Task: estimate the transition-state theory on r²SCAN+rVV10 result for the reaction O-Mg(C5H5)* + N2H4 → O-Mg(NHNH2)* + CpH (co-reactant's ligand exchange; following O-H* + MgCp2 → O-Mg(C5H5)* + CpH; the grafted Mg is bonded to one O and one OH of the surface) on SiO₂(101) (α-cristobalite, 4.9 single silanols/nm²) (computational cell spanning 1.63 nm^2) (remark: this method missed its lab check on barriers; a lower path may exist; the products lie above the transition state).
Answer: lg(r/s⁻¹) per vacant site for reaction from the gas phase at 300 °C and 1 Torr 2.0, lg(r/s⁻¹) per vacant site for reaction from the gas phase at 400 °C and 1 Torr 1.9, lg(k/s⁻¹) for passage over the barrier from the adsorbed state at 100 °C -1.2, lg(k/s⁻¹) for passage over the barrier from the adsorbed state at 200 °C 1.6, lg(k/s⁻¹) for passage over the barrier from the adsorbed state at 300 °C 3.5 and lg(k/s⁻¹) for passage over the barrier from the adsorbed state at 400 °C 4.8

Task: estimate the transition-state theory on rev-vdW-DF2//r²SCAN+rVV10 result for the reaction Si3H8(g) → Si2H5* + SiH3* (dissociative adsorption) at two neighbouring top atoms (bare Si and bare Si) on otherwise H-terminated Si(111) (1.15 nm² simulation cell) (remark: r2SCAN+rVV10 missed its lab check on barriers; a lower path may exist).
Answer: log rate (base 10, s⁻¹ per free site) with the gas at 1 Torr as the initial state, at 400 °C 1.1, log rate (base 10, s⁻¹ per free site) with the gas at 1 Torr as the initial state, at 600 °C 1.2, log rate (base 10, s⁻¹ per free site) with the gas at 1 Torr as the initial state, at 800 °C 1.3, log rate (base 10, s⁻¹ per free site) with the gas at 1 Torr as the initial state, at 1000 °C 1.4, common logarithm of the rate constant in s⁻¹ for the adsorbed reactant to cross the barrier at 400 °C 8.3 and common logarithm of the rate constant in s⁻¹ for the adsorbed reactant to cross the barrier at 600 °C 9.3

Q: What does transition-state theory on r²SCAN+rVV10 give for the reaction B-N-H* + AlMe3 → B-N-AlMe2* + CH4 (next cycle's ligand exchange; following N-H* + BCl3 → N-BCl2* + HCl and then N-BCl2* + NH3 → N-BCl(NH2)* + HCl and then N-BCl(NH2)* + NH3 → N-B(NH2)2* + HCl; the grafted B is bonded to one NH of the surface) on β-Si₃N₄(0001) terminated with 6.0 NH₂ and 6.0 NH groups per nm² (computational cell spanning 1.50 nm^2) (remark: this method missed its lab check on barriers)?
A: The lg(r/s⁻¹) per vacant site for reaction from the gas phase at 300 °C and 1 Torr is 1.8, the lg(r/s⁻¹) per vacant site for reaction from the gas phase at 400 °C and 1 Torr is 1.4, the lg(k/s⁻¹) for passage over the barrier from the adsorbed state at 100 °C is -1.5, the lg(k/s⁻¹) for passage over the barrier from the adsorbed state at 200 °C is 1.6, the lg(k/s⁻¹) for passage over the barrier from the adsorbed state at 300 °C is 3.6 and the lg(k/s⁻¹) for passage over the barrier from the adsorbed state at 400 °C is 5.0.

Task: estimate the transition-state theory on RPBE//r²SCAN+rVV10 result for the etch step (*Ge)Ge(OH)3 + H2O(g) → *GeH + Ge(OH)4(g) (H2O breaking the last Ge-Ge back bond; once the site has reacted with 2 H2O) on (100) germanium with a 2×1 dimer reconstruction and every dimer atom singly H-terminated (lateral cell size: 1.28 nm²) (remark: r2SCAN+rVV10 missed its lab check on barriers).
Answer: log10 of the rate of passage through the TS in s⁻¹ per free site from the gas-phase reactant at 1 Torr and 25 °C -23.0, log10 of the rate of passage through the TS in s⁻¹ per free site from the gas-phase reactant at 1 Torr and 250 °C -12.3 and log10 of the rate of passage through the TS in s⁻¹ per free site from the gas-phase reactant at 1 Torr and 600 °C -6.5

Q: What does transition-state theory on HSE06-D3(BJ)//r²SCAN+rVV10 with a ωB97M-V cluster correction give for the etch step Cl2(g) → Cl (held as an anion, near the surface but with no covalent bond to it) + Cl (on the site's neighbour Ge and the site's own Si), with the surface's Ge-Si (the named bond) parted (the first reaction of Cl2 near the Si-Ge dimer bond of (*Ge)2(*GeCl)SiCl) on Cl-terminated Si₀.₅Ge₀.₅(100)-(2×1) with one Cl per dimer atom (near the site: one Ge that starts bonded to Cl at 2.16, Si at 2.40, Si at 2.41 and Si at 2.46 Å, 1.22 nm² cell) (remark: r2SCAN+rVV10 missed its lab check on barriers; another bond may react more easily; one random arrangement of the alloy)?
A: The log10 of the rate of passage through the TS in s⁻¹ per free site from the gas-phase reactant at 1 Torr and 25 °C is -11.2, the log10 of the rate of passage through the TS in s⁻¹ per free site from the gas-phase reactant at 1 Torr and 250 °C is -5.3, the log10 of the rate of passage through the TS in s⁻¹ per free site from the gas-phase reactant at 1 Torr and 600 °C is -2.1, the log10 of the rate constant in s⁻¹ for passage from the adsorbed state through the TS at 25 °C is -4.1 and the log10 of the rate constant in s⁻¹ for passage from the adsorbed state through the TS at 250 °C is 2.6.